First-principles data

We ran DFT (PBEsol) on ZnFe7N2 [I4/mmm] and found that its density of states within about 0.2 eV of the Fermi level is 0.920 states/eV per atom, its spin polarisation near the Fermi level is -40.97 %, its shear modulus (Hill average) is 68.85 GPa, its Young's modulus (Hill average) is 184.3 GPa, its elastic constant C11 is 291.1 GPa and its elastic constant C12 is 156.5 GPa.
When Ti2Se [P63/mmc] (on the lattice of Ti2S) is calculated with TM, the density of states within about 0.2 eV of the Fermi level is 0.518 states/eV per atom.
We ran AM05 on Mg2YPd2 [I4/mmm] and found that its density of states within about 0.2 eV of the Fermi level is 0.502 states/eV per atom.
We ran r2SCAN+SOC on orthorhombic CoIrGe2 [Pmn21, orthorhombic] (-1% uniaxial strain along [010]) and found that its density of states within about 0.2 eV of the Fermi level is 0.704 states/eV per atom.
We ran DFT-LDA on Heusler MnFe2Si (+1.5% uniaxial strain along [001], other dimensions held) and found that its density of states within about 0.2 eV of the Fermi level is 1.025 states/eV per atom, its mean Fermi velocity is 1.303 10⁵ m/s, its spin polarisation near the Fermi level is 95.59 % and its largest spin moment on one atom is 2.296 μB.
When monoclinic Mo2TiTe6 [C2/m, monoclinic] is calculated with r2SCAN+rVV10 (remark: doubtful), the density of states within about 0.2 eV of the Fermi level is 0.352 states/eV per atom.
We ran BEEF-vdW on tetragonal ZrCoGe [P4/nmm, tetragonal] and found that its density of states within about 0.2 eV of the Fermi level is 0.881 states/eV per atom.
We ran r2SCAN+SOC on ZrAuGa [P63mc] and found that its density of states within about 0.2 eV of the Fermi level is 0.282 states/eV per atom.
We ran HSE06 hybrid DFT on trigonal VHf2S3Se3 [P3m1, trigonal] (on the lattice of VPt2S3Se3) and found that its density of states within about 0.2 eV of the Fermi level is 0.077 states/eV per atom, its spin polarisation near the Fermi level is 82.46 % and its largest spin moment on one atom is 1.338 μB.
When rhombohedral V2MoN3 [R32, rhombohedral] (on the lattice of Ta2MoN3) is calculated with HSE06 hybrid DFT, the density of states within about 0.2 eV of the Fermi level is 0.348 states/eV per atom.
We ran PBEsol+SOC on tetragonal MnAu4 [I4/m, tetragonal] and found that its density of states within about 0.2 eV of the Fermi level is 0.325 states/eV per atom, its largest spin moment on one atom is 3.917 μB and its largest orbital moment on one atom, in size is 0.010 μB. Experiment gives it an ordered moment of 4.15 μB (for Mn, ordered alloy).
When L12 Ni3Co [Pm-3m, cubic] is calculated with AM05+SOC, the density of states within about 0.2 eV of the Fermi level is 1.543 states/eV per atom, the largest spin moment on one atom is 1.694 μB and the largest orbital moment on one atom, in size is 0.100 μB. Experimentally, Ni3Co (Fm-3m) has an ordered moment of 1.9 μB (for Co, neutron diffraction).
When full-Heusler TiCo2Ge (+2% biaxial strain in the (110) plane, other dimensions held) is calculated with SCAN, the density of states within about 0.2 eV of the Fermi level is 0.203 states/eV per atom, the mean Fermi velocity is 4.511 10⁵ m/s, the spin polarisation near the Fermi level is 99.91 % and the largest spin moment on one atom is 1.227 μB.
When orthorhombic NbCo2 [Immm, orthorhombic] is calculated with DFT (PBEsol), the density of states within about 0.2 eV of the Fermi level is 1.346 states/eV per atom, the mean Fermi velocity is 2.438 10⁵ m/s, the spin polarisation near the Fermi level is -40.48 % and the largest spin moment on one atom is 0.871 μB.
When trigonal PdAu2InSb [P3m1, trigonal] is calculated with DFT-LDA, the density of states within about 0.2 eV of the Fermi level is 0.356 states/eV per atom.
We ran r2SCAN meta-GGA on CoPtCu [Imm2] and found that its density of states within about 0.2 eV of the Fermi level is 0.749 states/eV per atom, its mean Fermi velocity is 3.877 10⁵ m/s, its spin polarisation near the Fermi level is -61.17 % and its largest spin moment on one atom is 2.138 μB.
When tetragonal LaPtZnAl2 [I4mm, tetragonal] (on the lattice of SrPtZnAl2) is calculated with r2SCAN meta-GGA, the density of states within about 0.2 eV of the Fermi level is 0.540 states/eV per atom, the Drude plasma energy (mean over directions) is 4.728 eV, the Drude plasma energy (in the basal plane) is 5.083 eV, the Drude plasma energy (along c) is 3.921 eV, the resistivity times mean free path, ρλ (mean over directions) is 13.60 10⁻¹⁶ Ω m² and the resistivity times mean free path, ρλ (in the basal plane) is 11.59 10⁻¹⁶ Ω m².
When trigonal SrMgCu2Ag2 [P-3m1, trigonal] (on the lattice of SrMgCu2Zn2) is calculated with HSE12s, the density of states within about 0.2 eV of the Fermi level is 0.310 states/eV per atom.
We ran r2SCAN+rVV10+SOC on tetragonal Zr2TaIr [P42/mmc, tetragonal] and found that its density of states within about 0.2 eV of the Fermi level is 0.869 states/eV per atom.
We ran r2SCAN+D3(BJ)-ATM+SOC on rhombohedral Sr2AuAl [R3m, rhombohedral] and found that its density of states within about 0.2 eV of the Fermi level is 0.771 states/eV per atom and its mean Fermi velocity is 3.831 10⁵ m/s.
When LaPtNiSi [R3m] is calculated with HSE06 hybrid DFT, the density of states within about 0.2 eV of the Fermi level is 0.341 states/eV per atom and the mean Fermi velocity is 7.440 10⁵ m/s.
We ran HSE06 hybrid DFT on ScTiPt4Al2 [P4/mmm] and found that its density of states within about 0.2 eV of the Fermi level is 0.386 states/eV per atom.
We ran DFT-LDA on tetragonal RuAgZn2 [P4/mmm, tetragonal] (on the lattice of RuCuZn2) and found that its density of states within about 0.2 eV of the Fermi level is 0.343 states/eV per atom.
When hexagonal TiPdGe [P-62m, hexagonal] (+0.5% uniaxial strain along [11-20]) is calculated with DFT (PBEsol), the density of states within about 0.2 eV of the Fermi level is 0.541 states/eV per atom, the energy relative to the unstrained cell is 0.126 meV/atom and the uniaxial stress, positive in tension is 0.773 GPa.
When hexagonal Ni6CoSb [P-6m2, hexagonal] is calculated with r2SCAN meta-GGA, the density of states within about 0.2 eV of the Fermi level is 1.052 states/eV per atom, the spin polarisation near the Fermi level is -60.89 % and the largest spin moment on one atom is 2.142 μB.
We ran vdW-DF3-opt2 on trigonal HfZrSe2Te2 [P3m1, trigonal] and found that its density of states within about 0.2 eV of the Fermi level is 0.207 states/eV per atom.
We ran DFT (PBEsol) on tetragonal FePtNi [I4mm, tetragonal] (+0.8% biaxial strain in the (110) plane) and found that its density of states within about 0.2 eV of the Fermi level is 0.783 states/eV per atom, its mean Fermi velocity is 4.122 10⁵ m/s, its spin polarisation near the Fermi level is -45.61 %, its largest spin moment on one atom is 2.809 μB, its energy relative to the unstrained cell is 1.306 meV/atom and its mean in-plane stress, positive in tension is 2.100 GPa.
We ran HSE06 hybrid DFT on TiPtAuLi [I-4m2] (on the lattice of TiPtAuCu) (remark: doubtful: the average over energy may be far from the value at the Fermi level itself, and can even change the other way) and found that its density of states within about 0.2 eV of the Fermi level is 0.204 states/eV per atom.
When trigonal InAuNiSn [P3m1, trigonal] (-0.75% biaxial strain in the (11-20) plane) is calculated with DFT (PBEsol), the density of states within about 0.2 eV of the Fermi level is 0.484 states/eV per atom, the mean Fermi velocity is 7.840 10⁵ m/s, the Drude plasma energy (mean over directions) is 7.038 eV, the resistivity times mean free path, ρλ (mean over directions) is 9.070 10⁻¹⁶ Ω m² and the mean in-plane stress, positive in tension is -0.958 GPa.
We ran DFT (PBEsol) on orthorhombic Eu4SSe2Te [Cmmm, orthorhombic] (remark: doubtful) and found that its density of states within about 0.2 eV of the Fermi level is 1.722 states/eV per atom.
We ran r2SCAN-L on Pd4AgGaP [P4/mmm] and found that its density of states within about 0.2 eV of the Fermi level is 0.429 states/eV per atom.
When B2 AuMg is calculated with r2SCAN+rVV10, the density of states within about 0.2 eV of the Fermi level is 0.268 states/eV per atom and the mean Fermi velocity is 14.05 10⁵ m/s.